SCAN run on ScTiNO2 (Imma, orthorhombic) finished: average volume per atom = 10.7 A^3/atom
rMS-RPBEl run on CoIn2PbO6 (R3, rhombohedral) finished: density of electronic states g(E) within roughly 0.2 eV on either side of the Fermi level = 0.274 states/eV per atom, spin polarisation in the vicinity of the Fermi level = -90.89 %, maximum local spin moment = 2.674 Bohr magnetons
TM run on RuFe2ZnC (P4/mmm, tetragonal) finished: magnetic moment = 0.79 μB/atom
SCAN+rVV10 run on Ag5Au2 (C2/m), -1% biaxial strain in the (100) plane finished: density of electronic states g(E) within roughly 0.2 eV on either side of the Fermi level = 0.262 states/eV per atom